Computed values

When Hg7EuP16 (P-6m2, No. 187) is calculated with r²SCAN+rVV10 (remark: the magnetic order is undecided), the largest atomic moment is 6.93 μB, the magnetisation is 0.17 T, the size of the spin polarisation at Fermi level is 5 % and the lead of parallel spins over the best other order is -1 meV per magnetic atom. When CrV3Ti2B2C4 (Amm2, No. 38) is calculated with r²SCAN, the largest atomic moment is 0.92 μB, the magnetisation is 0.00 T, the size of the spin polarisation at Fermi level is 0.00 % and the lead of parallel spins over the best other order is -19 meV per magnetic atom. We ran r²SCAN on Y4SiN4 (Cmcm) (remark: the magnetic order is undecided) and found that its largest atomic moment is 0.07 μB, its magnetisation is 0.03 T and its size of the spin polarisation at Fermi level is 5 %. When CrVO3 (Ibca) is calculated with r²SCAN+U (remark: the magnetic order is undecided), the largest atomic moment is 2.46 μB, the magnetisation is 0.69 T and the lead of parallel spins over the best other order is -1 meV per magnetic atom.